Simulation summary

| Formula | Space group | Case | Method | Remark | Strong optical absorption onset E_onset at 10 μm⁻¹ [eV] |
|---|---|---|---|---|---|
| ZnMnSr2O2SeS | P3m1 | 1 + 1 superlattice | PBEsol | doubtful: the result may have an error that comes from the set-up or the analysis | 3.209 |